| Formula | Symmetry | System | Theory | Result |
|---|---|---|---|---|
| NbO-type tungsten mononitride | - | - | PBEsol | VRH Poisson's ratio 0.238; longitudinal sound speed in the polycrystalline material 6.943 km s⁻¹; v_t (polycrystal) 4.072 km s⁻¹; elastic-constant Debye temperature T_D 596.8 K |
| ScInN2 | Pmmn, No. 59 | under an applied pressure of 4 GPa | DD-RSH-CAM | computed band gap 2.97 eV |
| Be3Hg2Se3Te2 | Cm | - | r2SCAN | bulk elastic modulus 56 GPa |
| PbZn3Se4 | P-43m, No. 215 | - | TM | formation enthalpy -0.41 eV atom⁻¹ |